First-principles data

Task: estimate the DFT (PBE) result for monoclinic Ag4NaBr5 (space group C2/m, No. 12).
Answer: minimum interatomic distance 2.890 Å

Task: estimate the DFT (PBEsol) result for monoclinic Ti2FeS2Se2 (space group C2/m, No. 12).
Answer: minimum interatomic distance 2.284 Å

Q: What does DFT (PBE) give for monoclinic SnPb2S3 (space group P21/m, No. 11)?
A: The minimum interatomic distance is 2.819 Å.

Q: What does DFT (PBE) give for monoclinic TaScO4 (space group C2/c, No. 15)?
A: The minimum interatomic distance is 1.885 Å.

Task: estimate the DFT (PBEsol) result for monoclinic Al4Ga (space group C2/m, No. 12).
Answer: minimum interatomic distance 2.829 Å

Q: What does DFT (PBE) give for monoclinic InScN2 (space group C2/m, No. 12)?
A: The minimum interatomic distance is 2.247 Å.

Task: estimate the r2SCAN meta-GGA result for monoclinic Ti2ZrHf3N6 (space group C2/m, No. 12).
Answer: minimum interatomic distance 2.127 Å

Q: What does DFT (PBEsol) give for Sn2Ge3S2Te3 (space group Cm)?
A: The minimum interatomic distance is 2.553 Å.

Q: What does DFT (PBEsol) give for monoclinic ZnCd3S2Se2 (space group Cm, No. 8)?
A: The minimum interatomic distance is 2.336 Å.

Q: What does DFT (PBE) give for monoclinic Cu6Pt (space group C2/m, No. 12)?
A: The minimum interatomic distance is 2.529 Å.

Task: estimate the DFT (PBE) result for Cd2ZnSTe2 (space group Cm).
Answer: minimum interatomic distance 2.349 Å

Q: What does DFT (PBE) give for monoclinic Te5Se (space group P2, No. 3)?
A: The minimum interatomic distance is 2.675 Å.

Task: estimate the DFT (PBEsol) result for monoclinic SnMgO3 (space group C2/m, No. 12).
Answer: minimum interatomic distance 1.923 Å

Task: estimate the DFT (PBEsol) result for MoP2 (space group C2/m).
Answer: minimum interatomic distance 2.200 Å

Task: estimate the DFT (PBEsol) result for monoclinic GeSiO4 (space group Pc, No. 7).
Answer: minimum interatomic distance 1.619 Å

Q: What does DFT (PBEsol) give for Sb4Se3Te3 (space group C2/m)?
A: The minimum interatomic distance is 2.762 Å.

Q: What does DFT (PBEsol) give for monoclinic V2CaO6 (space group C2/m, No. 12)?
A: The minimum interatomic distance is 1.630 Å.

Task: estimate the DFT (PBEsol) result for CoAs2 (space group P21/c).
Answer: minimum interatomic distance 2.289 Å

Q: What does DFT (PBEsol) give for monoclinic ReVSi4 (space group C2/m, No. 12)?
A: The minimum interatomic distance is 2.507 Å.

Task: estimate the DFT-LDA result for In2AlPAs2 (space group Cm).
Answer: minimum interatomic distance 2.348 Å

Q: What does DFT (PBEsol) give for Cs2O6BrCl (space group Cm)?
A: The minimum interatomic distance is 1.501 Å.

Q: What does DFT (PBEsol) give for monoclinic GaInPAs (space group Cm, No. 8)?
A: The minimum interatomic distance is 2.365 Å.

Q: What does r2SCAN meta-GGA give for monoclinic Bi2In2Ni3 (space group C2/m, No. 12)?
A: The minimum interatomic distance is 2.665 Å.

Task: estimate the DFT (PBE) result for Mo2CoS4 (space group C2/m).
Answer: minimum interatomic distance 2.309 Å